r2SCAN+rVV10 run on bcc Na(100)/PbFCl-type NdOCl(001) interface finished: shortest distance across the interface = 2.87 Å, interface dipole barrier = -0.0254 eV
r2SCAN+rVV10 run on fcc Au(111)/cubic Tl₂PtCl₆(111) interface finished: shortest distance across the interface = 2.71 Å, interface dipole barrier = -0.101 eV
r2SCAN+rVV10 run on Fm-3m Au(110) on Cmcm BaPdS2(110) finished: shortest distance across the interface = 2.45 Å, interface dipole barrier = 2.02 eV
r2SCAN+rVV10 run on C2/m Ni3Sn4(001) on F-43m GaSb(100) finished: shortest distance across the interface = 2.31 Å, interface dipole barrier = 0.109 eV
r2SCAN+rVV10 run on F-43m BP(110) on F-43m AlP(100), fit 2 finished: shortest distance across the interface = 1.96 Å, interface dipole barrier = -0.767 eV
r2SCAN+rVV10 run on Pm-3m RuAl(110) on C2/m As2Te3(100), fit 4 finished: shortest distance across the interface = 2.33 Å, interface dipole barrier = 0.400 eV
r2SCAN+rVV10 run on tetragonal Ba₂ZrO₄(001)/cubic Ge(100) interface finished: shortest distance across the interface = 2.01 Å, interface dipole barrier = -4.18 eV
r2SCAN+rVV10 run on cubic C(110)/cubic ZnSe(110) interface, lattice match 2 finished: shortest distance across the interface = 2.00 Å
r2SCAN+rVV10 run on hexagonal Ti(101̄1)/orthorhombic BaMgF₄(010) interface finished: shortest distance across the interface = 2.08 Å, interface dipole barrier = 1.82 eV
r2SCAN+rVV10 run on ε-Cu₁₅Si₄(110)/rhombohedral PrAlO₃(101̄4) interface finished: shortest distance across the interface = 1.91 Å, interface dipole barrier = 0.566 eV
r2SCAN+rVV10 run on cubic Nb₃Ge(100)/pyrochlore La₂Sn₂O₇(100) interface finished: shortest distance across the interface = 1.94 Å
r2SCAN+rVV10 run on Fm-3m Pt(111) on C2/m AlNbO4(20-1), fit 3 finished: shortest distance across the interface = 2.04 Å, interface dipole barrier = 0.994 eV
r2SCAN+rVV10 run on tetragonal Sn(100)/cubic BaZrO₃(110) interface finished: shortest distance across the interface = 2.17 Å, interface dipole barrier = 0.917 eV
r2SCAN+rVV10 run on rock-salt NdTe(100)/ferroelectric orthorhombic ZrO₂(100) interface finished: shortest distance across the interface = 2.20 Å, interface dipole barrier = -0.893 eV
r2SCAN+rVV10 run on bcc Nb(100)/orthorhombic KO(010) interface, lattice match 4 finished: shortest distance across the interface = 1.86 Å, interface dipole barrier = 2.33 eV
r2SCAN+rVV10 run on fcc Ag(100)/cubic ScPdSb(100) interface finished: shortest distance across the interface = 2.68 Å, interface dipole barrier = 0.465 eV